First-principles data

## RhCo₃Ni₄Al₈ (P4/mmm, #123)
DFT (LDA) results
density of states within about 0.4 eV of the Fermi energy: 0.503 states/eV per atom